Calculations on the CH3CH(CH3)OH adsorbate on the Ru(0001) slab with a pre-existing adlayer of 1.9 Cp rings/nm² (1.59 nm² cell) with rev-vdW-DF2 yield a shortest O–Ru bond length between adsorbate and surface of 2.36 Å, a maximum C–C bond distance in the adsorbate of 1.52 Å and a d(C–O) in the adsorbate of 1.46 Å.